Calculated properties

| Compound | Symmetry | System | Method | Remark | Result |
|---|---|---|---|---|---|
| m-HfO2 | - | Hg_Hf, charge -3, spin 1/2, about C1 symmetry, nucleus: O with 2 Hf at 1.93 to 2.02 Å and 1 Hg at 2.31 Å, 2.31 Å from the atom with the most spin | r2SCAN on HSE06 geometries | this charge is never the stable one | quadrupolar coupling constant χ of oxygen-17 -0.78 MHz; Voronoi spin population of the atom 0.056 electrons |
| α-Al2O3 | R-3c | (Ga_Al–V_Al) defect complex, charge -1, spin 1, about C1 symmetry, nucleus: O with 4 Al at 1.86 to 2.01 Å, 2.5 Å from the atom with the most spin | DD-PBE0 on HSE06 geometries | the sign means little, as η is near 1 | quadrupolar coupling constant χ of oxygen-17 -1.06 MHz |
| HfSiO4 | I41/amd | Mn_Hf, charge +1, spin 2, about Cs symmetry, nucleus: O with 1 Si at 1.64 Å, 1 Mn at 1.89 Å and 1 Hf at 2.19 Å, 1.89 Å from the atom with the most spin, mean of 2 alike | DD-PBE0 on HSE06 geometries | the ground state is unsure; the sign means little, as η is near 1 | quadrupolar coupling constant χ of oxygen-17 5.77 MHz |
| baddeleyite (ZrO2) | - | (F_O–Nb_Zr) defect complex, charge +1, spin 1/2, on the O site with 3 Zr at a mean 2.09 Å, about C1 symmetry, nucleus: O with 1 Nb at 1.99 Å and 2 Zr at 2.11 to 2.18 Å, 1.99 Å from the atom with the most spin | r2SCAN on HSE06 geometries | - | quadrupolar coupling constant χ of oxygen-17 -1.43 MHz; Voronoi spin population of the atom 0.017 electrons |
| c-In2O3 | - | (Mg_In–Mg_In) defect complex, charge -1, spin 1/2, on the In site with 6 O at a mean 2.18 Å and the In site with 6 O at a mean 2.19 Å, about C1 symmetry, nucleus: O with 3 In at 2.14 to 2.20 Å and 1 Mg at 2.18 Å, 2.8 Å from the atom with the most spin | r2SCAN on HSE06 geometries | this charge is never the stable one | quadrupolar coupling constant χ of oxygen-17 3.62 MHz; Voronoi spin population of the atom 0.044 electrons |
| zircon (ZrSiO4) | - | (Al_Si–H_i) defect complex, charge +1, spin 1/2, about C1 symmetry, nucleus: O with 1 Si at 1.63 Å and 2 Zr at 2.12 to 2.33 Å, 2.85 Å from the atom with the most spin | PBEsol on HSE06 geometries | the sign means little, as η is near 1 | quadrupolar coupling constant χ of oxygen-17 2.30 MHz |
| HfZrO4 | Pc | Y on Zr's site next to Y on Zr's site, polar orthorhombic phase, Hf and Zr in alternate (001) planes, charge -1, spin 1/2, about C1 symmetry, nucleus: O with 2 Hf at 2.09 to 2.12 Å and 1 Zr at 2.22 Å, 2.71 Å from the atom with the most spin | r2SCAN on HSE06 geometries | this charge is never the stable one | quadrupolar coupling constant χ of oxygen-17 0.81 MHz; Voronoi spin population of the atom 0.072 electrons |
| α-quartz SiO2 | P3221 | (Ge_Si–Cu_i) defect complex, charge +2, spin 1/2, about C1 symmetry, nucleus: O with 2 Si at 1.68 to 1.69 Å and 1 Cu at 1.90 Å, 1.9 Å from the atom with the most spin | r2SCAN on HSE06 geometries | - | quadrupolar coupling constant χ of oxygen-17 5.36 MHz; Voronoi spin population of the atom 0.065 electrons |